Calculated properties

* pristine a-HfO2 after substitution of S for 7.5 O/nm², reaction O(surface) + 1/2 S2(g) → S(surface) + 1/2 O2(g), 1.20 nm^2 surface supercell: rev-vdW-DF2//r2SCAN+rVV10 (remark: not checked against measurements; a rebuilt layer, which a real surface needn't reach; one patch of a glass that a learned potential made; the slab may be too thin) mean reaction energy (from zero up to this coverage) 2.05 eV
* RuAl(110) slab, initially bare, with F surface coverage of 4.0 atoms per square nanometre, reaction 1/2 F2(g) → F(surface), 1.00 nm^2 surface supercell: RPBE//r2SCAN+rVV10 (remark: r2SCAN+rVV10 missed its lab check; a rebuilt layer, which a real surface needn't reach; r2SCAN+rVV10's magnetism here may be an artefact) mean reaction energy (from zero up to this coverage) -3.43 eV, mean reaction energy (from 1.0 per nm² up to this coverage) -3.54 eV
* AlN(10-10), with one NH2 on each top Al and one H on each top N, after adsorbing 4.3 HCl per nm², reaction HCl(g) → HCl(surface, split or whole), 0.93 nm² cell: rev-vdW-DF2//r2SCAN+rVV10 (remark: not checked against measurements) mean reaction energy (from zero up to this coverage) -1.43 eV, mean reaction energy (from 2.2 per nm² up to this coverage) -1.30 eV
* HBr/β-Ga2O3(010) (reconstructed, initially bare, HBr coverage 0.7 nm⁻²), reaction HBr(g) → HBr(surface, split or whole), 1.37 nm^2 surface supercell: RPBE//r2SCAN+rVV10 (remark: not checked against measurements) mean reaction energy (from zero up to this coverage) -1.80 eV
* chlorine-modified amorphous InGaZnO4 (bare starting surface, 1.7 substitutions/nm², each replacing one O with 2 Cl), reaction O(surface) + 2 HCl(g) → 2 Cl(surface) + H2O(g), 1.16 nm^2 surface supercell: rev-vdW-DF2//r2SCAN+rVV10 (remark: not checked against measurements; one patch of a glass that a learned potential made) mean reaction energy (from zero up to this coverage) -2.53 eV, mean reaction energy (from 0.9 per nm² up to this coverage) -2.38 eV
* copper (111) surface, bare before adsorption, with 6.1 × 10¹⁴ S atoms/cm² adsorbed, reaction 1/2 S2(g) → S(surface), 0.66 nm^2 surface supercell: rev-vdW-DF2//r2SCAN+rVV10 (remark: r2SCAN+rVV10 missed its lab check) mean reaction energy (from zero up to this coverage) -1.91 eV, mean reaction energy (from 4.6 per nm² up to this coverage) -1.72 eV
* structurally rearranged NH2- and NH-functionalized amorphous Si3N4 with bromine in place of 0.9 NH2 groups per square nanometer, reaction NH2(surface) + 1/2 Br2(g) → Br(surface) + 1/2 N2(g) + H2(g), 1.16 nm^2 surface supercell: RPBE//r2SCAN+rVV10 (remark: not checked against measurements; its edge-sharing tetrahedra may be unusually reactive; one patch of a glass that a learned potential made) mean reaction energy (from zero up to this coverage) -0.13 eV
* rearranged form of fluorinated rutile TiO2(110), with terminal F and bridging F, after replacing 1.7 O per nm² by 2 F each, reaction O(surface) + 2 HF(g) → 2 F(surface) + H2O(g), 1.15 nm^2 surface supercell: rev-vdW-DF2//r2SCAN+rVV10 (remark: not checked against measurements; a rebuilt layer, which a real surface needn't reach; sensitive to the slab's thickness) mean reaction energy (from zero up to this coverage) -0.96 eV, mean reaction energy (from 0.9 per nm² up to this coverage) -0.92 eV